reaction Ti(N(CH3)2)3(Cp)* → Ti(N(CH3)2)2(Cp)* + N(CH3)2* on Si/Ti-terminated C54-TiSi2(131) (axes a < b < c); rev-vdW-DF2; stretched Ti-N bond length in the TS geometry (bond breaking): 3.35 Å; absolute value of the transition-state imaginary frequency, frozen slab: 55 cm⁻¹; net charge on the adsorbate at the saddle point (Bader partitioning): -0.44 e; zero-point energy contribution to the forward activation barrier: -0.09 eV
reaction Ti(HN(CH3)2)(N(CH3)2)(NH2)(Cp)* → Ti(N(CH3)2)(NH2)(Cp)* + HN(CH3)2* on N/Ti-terminated TiN(100); rev-vdW-DF2; stretched Ti-N bond length in the TS geometry (bond breaking): 3.16 Å; absolute value of the transition-state imaginary frequency, frozen slab: 50 cm⁻¹; net charge on the adsorbate at the saddle point (Bader partitioning): -0.28 e; zero-point energy contribution to the forward activation barrier: -0.04 eV